DFT results

(101) face of α-cristobalite (SiO2) bearing 4.9 single silanols (≡Si–OH) per square nanometre, reaction O-GaMe2* + iPrOH → O-GaMe(OiPr)* + CH4 (co-reactant's ligand exchange; following O-H* + GaMe3 → O-GaMe2* + CH4; the grafted Ga is bonded to one O and one OH of the surface), calculated in a cell of 1.63 square nanometers; r2SCAN+rVV10; ΔE_ZPE for the forward barrier from the adsorbed state -0.19 eV; zero-point energy correction to the transition-state energy relative to the separated reactants -0.16 eV; ZPE correction to E_ads (before reaction) 0.03 eV; vibrational zero-point energy of the separated products relative to the separated reactants -0.05 eV